First-principles data

HfO2/SiO2 on Si0.75Ge0.25(001) strained to Si, Si dangling bond (backed by two Ge and one O) with added Br (charge 0; 0.6 Å into the amorphous SiO2 from the Si0.75Ge0.25/SiO2 interface at the channel's lower face; nearest its centre are Br at 1.1 Å, Si at 1.1 Å and O at 2.2 Å) in a stack by PBEsol on HSE06 geometries (remark: atoms' shifts narrowly missed their lab check; one small model of the interface; the alloy is an ordered stand-in) → initial-state Si 2p binding energy shift due to the defect, for a single atom 1.1 Å from the defect centre 0.68 eV, initial-state O 1s binding energy shift due to the defect, for a single atom 2.2 Å from the defect centre 0.07 eV, initial-state Ge 2p binding energy shift due to the defect, for a single atom 2.9 Å from the defect centre 0.06 eV, initial-state Ge 2p binding energy shift due to the defect, for a single atom 3.1 Å from the defect centre 0.11 eV, initial-state O 1s binding energy shift due to the defect, for a single atom 3.6 Å from the defect centre -0.04 eV, initial-state O 1s binding energy shift due to the defect, for a single atom 3.7 Å from the defect centre -0.10 eV
SiO2/4H-SiC(11-20) interface, Si vacancy (charge -3; spin moment 1 μB; 5.3 Å into the 4H-SiC from the interface; nearest its centre are C at 2.0 Å, C at 2.0 Å and C at 2.1 Å) in a stack by PBEsol on HSE06 geometries (remark: atoms' shifts narrowly missed their lab check; one small model of the interface) → initial-state contribution to the defect-induced Si 2p binding-energy shift ΔEB of an individual atom 3.1 Å from the defect center (algebraically 2nd highest of 3 distinct shifts at that distance) -1.49 eV, initial-state Si 2p binding-energy shift caused by the defect (mean over 3 atoms 3.1 Å from the defect's centre, the highest in value of 3 sorts there) -1.19 eV, initial-state C 1s binding energy shift due to the defect, for a single atom 3.5 Å from the defect centre -1.21 eV
Si(001)–Al2O3 interface, O vacancy with added 2 H (charge 0; 0.2 Å into the Si from the interface; nearest its centre are Si at 1.0 Å, H at 1.4 Å and O at 1.4 Å) in a stack by PBEsol on HSE06 geometries (remark: atoms' shifts narrowly missed their lab check; one small model of the interface; includes a wider rearrangement of the stack) → initial-state Si 2p binding energy shift due to the defect, for a single atom 5.2 Å from the defect centre 0.10 eV
SiO2 on Si(110), interstitial H (charge -1; 2.6 Å into the Si from the interface; nearest its centre are H at 0.0 Å, Si at 1.7 Å and Si at 2.4 Å) in a stack by PBEsol on HSE06 geometries (remark: atoms' shifts narrowly missed their lab check; one small model of the interface) → initial-state Si 2p binding energy shift due to the defect, for a single atom 2.8 Å from the defect centre -0.34 eV, initial-state Si 2p binding energy shift due to the defect, for a single atom 2.9 Å from the defect centre -0.32 eV, initial-state Si 2p binding energy shift due to the defect, for a single atom 3.0 Å from the defect centre -0.33 eV, initial-state O 1s binding energy shift due to the defect, for a single atom 3.4 Å from the defect centre -0.93 eV, initial-state O 1s binding energy shift due to the defect, for a single atom 3.9 Å from the defect centre -0.41 eV, initial-state O 1s binding energy shift due to the defect, for a single atom 4.0 Å from the defect centre -0.40 eV
Si3N4 with an overlayer of SiO2, interstitial O (charge -2; 0.8 Å into the amorphous SiO2 from the interface; nearest its centre are O at 0.0 Å, Si at 1.6 Å and Si at 1.7 Å) in a stack by PBEsol on HSE06 geometries (remark: atoms' shifts narrowly missed their lab check; one small model of the interface; atoms move off their sites) → initial-state Si 2p binding energy shift due to the defect, for a single atom 1.6 Å from the defect centre -1.42 eV, initial-state Si 2p binding energy shift due to the defect, for a single atom 1.7 Å from the defect centre -1.77 eV, defect-induced chemical shift of the oxygen 1s binding energy (initial state, one atom, lower-valued of 2 environments at 2.4 Å from the defect centre) -2.88 eV, defect-induced chemical shift of the oxygen 1s binding energy (initial state, one atom, higher-valued of 2 environments at 2.4 Å from the defect centre) -2.45 eV, initial-state O 1s binding energy shift due to the defect, for a single atom 2.5 Å from the defect centre -1.26 eV, initial-state O 1s binding energy shift due to the defect, for a single atom 2.6 Å from the defect centre -1.05 eV
Si(001)–Si4O5N2 interface, N vacancy (charge -1; 1.6 Å into the amorphous Si4O5N2 from the interface; nearest its centre are Si at 1.0 Å, Si at 1.5 Å and Si at 2.1 Å) in a stack by PBEsol on HSE06 geometries (remark: atoms' shifts narrowly missed their lab check; one small model of the interface) → initial-state Si 2p binding energy shift due to the defect, for a single atom 1.0 Å from the defect centre -1.49 eV, initial-state Si 2p binding energy shift due to the defect, for a single atom 1.5 Å from the defect centre -0.61 eV, initial-state Si 2p binding energy shift due to the defect, for a single atom 2.1 Å from the defect centre -0.80 eV, defect-induced chemical shift of the nitrogen 1s binding energy (initial state, one atom, lower-valued of 2 environments at 2.5 Å from the defect centre) -0.55 eV, defect-induced chemical shift of the nitrogen 1s binding energy (initial state, one atom, higher-valued of 2 environments at 2.5 Å from the defect centre) -0.49 eV, initial-state N 1s binding energy shift due to the defect, for a single atom 2.7 Å from the defect centre -0.34 eV
Si2N2O on Si(001), O vacancy (charge 0; 0.5 Å into the amorphous Si2N2O from the interface; nearest its centre are Si at 1.3 Å, Si at 1.3 Å and O at 2.0 Å) in a stack by PBEsol on HSE06 geometries (remark: atoms' shifts narrowly missed their lab check; one small model of the interface) → change in Si 2p binding energy on introducing the defect (initial-state model, 2-atom average for the lower-valued of 2 kinds of site 3.9 Å from the defect centre) -0.08 eV, defect-induced chemical shift of the silicon 2p binding energy (initial state, one atom, higher-valued of 2 environments at 3.9 Å from the defect centre) 0.09 eV, initial-state O 1s binding energy shift due to the defect, for a single atom 3.9 Å from the defect centre -0.03 eV
HfO2-on-SiO2 dielectric stack on the (001) surface of silicon, O vacancy (charge 0; 1.6 Å into the amorphous SiO2 from the SiO2/HfO2 interface nearest the channel's upper face; nearest its centre are Si at 1.1 Å, Si at 1.3 Å and O at 2.1 Å) in a stack by PBEsol on HSE06 geometries (remark: atoms' shifts narrowly missed their lab check; one small model of the interface) → initial-state Si 2p binding energy shift due to the defect, for a single atom 3.8 Å from the defect centre 0.20 eV, initial-state O 1s binding energy shift due to the defect, for a single atom 3.8 Å from the defect centre -0.08 eV, initial-state Hf 4f binding energy shift due to the defect, for a single atom 3.9 Å from the defect centre -0.44 eV, initial-state Hf 4f binding energy shift due to the defect, for a single atom 4.0 Å from the defect centre 0.14 eV